DFT results

VNbC2 (Pmmm, #47), 3:3 superlattice
functional: DFT (r2SCAN)
average distance between V and its 6 nearest neighbours: 2.130 Å